Simulation summary

Zr(N(CH3)2)2 adsorbed on Si-terminated ZrSi2(021) (axes c < a < b) was studied in rev-vdW-DF2, where its net Bader charge on the adsorbate equals 0.60 e, its work function change on adsorption (one adsorbate per 0.92 nm²) equals -1.33 eV and its highest harmonic wavenumber of the adsorbate equals 2997 cm-1.
the homogeneous gas reaction SiHCl<sub>3</sub> + SiH<sub>3</sub> → SiHCl<sub>2</sub> + SiH<sub>3</sub>Cl (abstraction route) was studied in CCSD(T)//ωB97X-D3(BJ), where its reaction enthalpy at 298 K equals 9.7 kJ/mol.